DFT results

- Sc in place of Al paired with a vacancy of N at the 180° domain wall on (11-20) in wurtzite AlN, the armchair inversion boundary, charge +1, defect at (0.333, 0.667, 0) and (-0.333, 0.333, 0) of the non-polar parent's cell, one defect per 107 Å² of wall, wall moving held flat: r2SCAN on r2SCAN+rVV10 geometries (remark: not checked against measurements; uncorrected for its images' field, which can attract the wall) overall activation energy for the domain wall to cross the defect, easier direction 2.327 eV, Ea for domain-wall motion past the defect (overall, hard direction) 2.368 eV
- Sr_Hf–V_O pair at the 180° domain wall lying in the (010) plane of the polar o-phase (Pca2₁) of Hf0.5Zr0.5O2, wall retaining the tetragonal pattern and polar-layer alignment and moving with O kept inside its cation tetrahedron, layer-by-layer cation order along [001], q = 0, defect at reduced coordinates (0, 0, 0) and (0.25, -0.25, 0.25) of the nonpolar parent structure, 3-fold oxygen site, 53 Å² of wall per defect: r2SCAN on r2SCAN+rVV10 geometries (remark: not checked against measurements; the defect partly reverses its neighbours; the defect changes its form as the wall passes; a layer can be half reversed, so the wall's places are only nominal; the wall slides freely from some places; a lower form on the path isn't counted; a well on the path isn't counted; an upper bound) overall activation energy for the domain wall to cross the defect, easier direction 0.660 eV, Ea for domain-wall motion past the defect (overall, hard direction) 1.680 eV